Calculated properties

Compound	Symmetry	System	Functional	Result
tetragonal Co2RuSi2	I4/mmm, #139	+1% biaxial strain in the (001) plane	r2SCAN+rVV10	DOS within ~0.2 eV of E_F 1.150 states/eV per atom
monoclinic SrPbCdO2Br2	Cm, #8	-	vdW-DF-C09	atomic volume 22.3 A^3/atom